Calculated properties

PBEsol run on LaNi4Ag [F-43m, #216] finished: density of states within about 0.2 eV of the Fermi level = 1.069 states/eV per atom, shear modulus (Hill average) = 52.76 GPa, Young's modulus (Hill average) = 140.7 GPa, elastic constant C11 = 199.2 GPa, elastic constant C12 = 112.1 GPa, elastic constant C44 = 59.96 GPa
r²SCAN run on V2TiZr2N5 [R3m, #160], uniaxial strain ∥ [0001]: -0.75% finished: density of states within about 0.2 eV of the Fermi level = 0.505 states/eV per atom, energy relative to the unstrained cell = 0.556 meV/atom, uniaxial stress, positive in tension = -2.358 GPa
HSE06 run on Ba2PtCu [R3m, #160], -0.75% isotropic strain within the (0001) plane finished: density of states within about 0.2 eV of the Fermi level = 0.749 states/eV per atom, mean Fermi velocity = 3.859 10⁵ m/s, energy relative to the unstrained cell = 1.073 meV/atom, mean in-plane stress, positive in tension = -0.574 GPa
LAK run on Sr2Zn3Al5 [P-4m2, #115], +3% biaxial strain parallel to (110), zero out-of-plane strain (remark: doubtful) finished: density of states within about 0.2 eV of the Fermi level = 0.340 states/eV per atom